First-principles data

GdKTe4 [P4/nbm], evaluated at temperature T = 600 K by r²SCAN+rVV10 -> lattice thermal conductivity within one 100 nm grain (a) 0.85 W/(m K), lattice thermal conductivity within one 100 nm grain (b) 0.85 W/(m K), lattice thermal conductivity within one 100 nm grain (c) 0.29 W/(m K)
AgAlS4Zn2 [I-42m], conduction electrons by HSE06 + spin-orbit coupling -> Seebeck coefficient at 900 K (doping 1e+18 per cm³) -445 μV/K, Seebeck coefficient at 900 K (doping 1e+19 per cm³) -252 μV/K, Seebeck coefficient at 900 K (doping 1e+20 per cm³) -95 μV/K
O6SnTiZr [P42nm] by r2SCAN (remark: signs depend on the cell's orientation) -> piezoelectric strain coefficient (d15) -2.0 pC/N, piezoelectric strain coefficient (d31) -1.4 pC/N, piezoelectric strain coefficient (d33) 0.4 pC/N
BaCu2O4 [I41/a] by r2SCAN -> formation energy -1.40 eV per atom
cubic spinel Zn2GeO4 [Fd-3m], at 600 K by r2SCAN -> frequency below which heat is carried (50%) 72 cm-1, frequency below which heat is carried (90%) 172 cm-1
Cu2ZnSnTe2Se2 [C2] by HSE06 + spin-orbit coupling -> undoped carriers of each sign (300 K) 2e+14 per cm³, undoped carriers of each sign (600 K) 1.2e+17 per cm³, undoped carriers of each sign (900 K) 1.6e+18 per cm³
chondrodite (F2Mg5O8Si2) by r2SCAN -> nearest neighbours (Si–O) 1.61 Å, nearest neighbours (Mg–F) 1.99 Å, nearest neighbours (Mg–O) 1.99 Å
keutschite (AgAsCu2S4) by r2SCAN -> strongest infrared line 340 cm-1, strongest infrared line's intensity 423 km/mol, total infrared intensity 1259 km/mol, highest polar longitudinal frequency 357 cm-1